First-principles data

LaYPtPd (F-43m, #216) / r2SCAN meta-GGA / volume: 23 Å3/atom
B27 TiSi, +1.6% biaxial strain parallel to (100) / GGA-PBEsol / volume: 15 Å3/atom
Fr2CsH3 (I4/mmm) / LDA+SOC / volume: 29 Å3/atom
LaBiO₂I₂ (P4mm, #99) / r2SCAN meta-GGA / volume: 27 Å3/atom